Simulation summary

Q: What does r2SCAN give for TbAgPb [P63mc]?
A: The elastic stiffness constant C11 is 131 GPa, the elastic stiffness constant C12 is 68.1 GPa, the elastic stiffness constant C13 is 37.8 GPa, the elastic stiffness constant C33 is 107 GPa and the elastic stiffness constant C44 is 45.7 GPa.